{"compound": "orthorhombic FrRbKNaOBr2", "space_group": "Imm2", "method": "r²SCAN", "average distance d_avg from Na to the 2 nearest atoms [angstrom]": 2.318}
{"compound": "triclinic NaAuHPS4", "space_group": "P1", "method": "r²SCAN", "average distance d_avg from Na to the 2 nearest atoms [angstrom]": 2.767}